With r2SCAN+rVV10, we obtain for C₆H₁₈CoHgN₄Sb₂Se₅ (space group P1̄) an exfoliation energy of 19.4 meV/Å², an exfoliation energy of 21 meV/atom and a layer ionisation energy of 3.79 eV. With HSE, we obtain for a random substitutional alloy of Ga₀.₇₄₅Al₀.₂₅₅As (space group F4̄3m) a gaps to the conduction edge at other points (L) of 1.96 eV and a gaps to the conduction edge at other points (X) of 2.06 eV. Calculations on Au migration by the interstitial mechanism in ZnO (wurtzite, charge +1) with CCSD(T) embedded in RPA+ (remark: this method missed its lab check) yield a migration barrier (in all three dimensions) of 1.14 eV. With r²SCAN, we obtain for ScMgPd₂Ga₂ (101̄1) (space group P3̄m1) (top layer Pd, then Ga) a work function of 4.18 eV.